Te on Hf's site in amorphous HfO2 (mean over sites) was studied in DFT (r2SCAN) (remark: the same calculation in HSE06 failed its lab check; a learned potential made the glass), where its E(2+/+) - E_VBM equals 1.73 eV, its E(+/0) - E_VBM equals 1.11 eV, its E(0/-) - E_VBM equals 3.21 eV and its E(2+/0) - E_VBM equals 1.42 eV.
melt-quenched amorphous B59N14H27 (at.%, mass density 2.428 g cm⁻³) was studied in r²SCAN+rVV10 (remark: a learned potential made the glass; the glass is under strong stress; the alloy has partly unmixed), where its κ_min (Cahill-Pohl, 300 K) equals 2.0 W m-1 K-1, its high-T Cahill-Watson-Pohl minimum thermal conductivity equals 4.7 W m-1 K-1, its compressional wave velocity equals 12.9 km/s and its shear wave velocity equals 7.41 km/s.